Formula, Space group, System, Method, Remark, Result
HfTi2Nb5Se12, "P321, trigonal", -, r2SCAN+rVV10, the magnetic order is undecided, net magnetic moment μ 0.08 μ_B/atom
SnS3, "P-1, triclinic", -, r2SCAN+rVV10, -, formation energy from the elements -0.38 eV/atom
HfRuTaO7, "P2/c, monoclinic", -, r2SCAN+rVV10, -, net magnetic moment μ 0.00 μ_B/atom
Y2SnSe4, "R-3m, rhombohedral", -, r2SCAN+rVV10, -, calculated energy band gap 1.32 eV
Y2Si5, "Cmcm, orthorhombic", no spin, DFT-r2SCAN, -, atomic volume 20.6 Å^3/atom
MgFeSnO4, "P4_122, tetragonal", "double counting: following, bands: pbesol, kelvin: 600", "PBEsol+DMFT at 600 K, paramagnetic", -, paramagnetic bandgap Eg calculated with DMFT 1.6 eV; largest screened local moment along one axis from paramagnetic DMFT 3.87 μB; largest single-axis instantaneous local moment from dynamical mean-field theory 3.89 μB
Mn2Au2O5, "P-3m1, trigonal", -, r2SCAN+U, -, density 8.99 g cm⁻³; formation energy with respect to competing phases 48 meV atom⁻¹; Fermi-level density of states 0.13 per eV per atom
BaSrZr2O6, "I-42m, tetragonal", -, DFT-r2SCAN, -, atomic volume 14.4 Å^3/atom
AgBi3, Cmce, -, r2SCAN+rVV10, -, net magnetic moment μ 0.00 μ_B/atom
Ni9Ge, P4/mmm, -, DFT-r2SCAN, -, formation energy from the elements -0.08 eV/atom
AgAu6Zn2Al, P21, -, DFT-HSE06, -, calculated energy band gap 0.00 eV
SrScO2, "Pmn2_1, orthorhombic", -, DFT-r2SCAN, -, density 3.74 g cm⁻³; formation energy with respect to competing phases 84 meV atom⁻¹; energy of cohesion 5.98 eV/atom; Fermi-level density of states 0.09 per eV per atom
Zn3(PO4)2, P21/c, -, DFT-HSE06, -, calculated direct band gap 5.37 eV
Al2SiO5, "C2/c, monoclinic", -, DFT-r2SCAN, -, net magnetic moment μ 0.00 μ_B/atom
Sc2Mn3Si, C2, "double counting: fixed, kelvin: 600", "r2SCAN+DMFT at 600 K with a fixed double counting, paramagnetic", -, paramagnetic DMFT band gap 0.0 eV; largest single-axis instantaneous local moment from dynamical mean-field theory 2.43 μB
Zr5O3, "P2_1, monoclinic", -, DFT-r2SCAN, -, formation energy from the elements -2.20 eV/atom
AgAsSe3, "P2_12_12_1, orthorhombic", -, r2SCAN+rVV10, -, net magnetic moment μ 0.00 μ_B/atom
SiAs2Se7, "P-1, triclinic", -, r2SCAN+rVV10, -, density 4.29 g cm⁻³; formation energy with respect to competing phases 25 meV atom⁻¹; energy of cohesion 3.18 eV/atom
SnCF8, "Cm, monoclinic", -, r2SCAN+rVV10, -, formation energy from the elements -2.34 eV/atom
CsSrBi, "Pnma, orthorhombic", -, r2SCAN+rVV10, -, density 5.25 g cm⁻³; formation energy with respect to competing phases -44 meV atom⁻¹; energy of cohesion 2.66 eV/atom
KBa2Be2(BC4O12)(CO3)2, "C2, monoclinic", -, DFT-HSE06, -, net magnetic moment μ 0.00 μ_B/atom
CrNiC, "P2_1/m, monoclinic", -, DFT-r2SCAN, -, atomic volume 9.3 Å^3/atom
Sr2Co2O5, Pnma, -, r2SCAN+U, -, net magnetic moment μ 0.00 μ_B/atom
LuNi7O12, Im-3, -, PBEsol+DMFT at 600 K, -, magnetic-ion share of the DOS at whichever edge of that gap has the smaller share 0.00 %
MoCrRh5Pt, "Amm2, orthorhombic", "double counting: fixed, bands: r2scan, kelvin: 600", r2SCAN+DMFT at 600 K with a fixed double counting, -, magnetic-ion PDOS normalized to the total DOS at the poorer DMFT gap edge (0 when the gap is absent or determined by a wide band) 0.00 %
InGeSi, "P2/m, monoclinic", -, DFT-r2SCAN, -, formation energy from the elements 0.03 eV/atom
TiCrGe, I4/mmm, -, DFT-r2SCAN, -, net magnetic moment μ 0.00 μ_B/atom
HfNiAs2, "Pnnm, orthorhombic", -, r2SCAN+rVV10, -, formation energy from the elements -0.72 eV/atom
Ni2FeRuO6, "R3, rhombohedral", -, r2SCAN+U, -, formation energy from the elements -1.34 eV/atom
Ag2CuSeO4, "Fmmm, orthorhombic", -, r2SCAN+rVV10, -, net magnetic moment μ 0.00 μ_B/atom
Rb2HfTaTe6, "Fm-3m, cubic", -, the RPA on the bulk modulus (on r2SCAN's orbitals), -, random phase approximation (RPA) bulk modulus B 49 GPa
ThMn2Al2, "I4/mmm, tetragonal", -, DFT-r2SCAN, -, atomic volume 19.9 Å^3/atom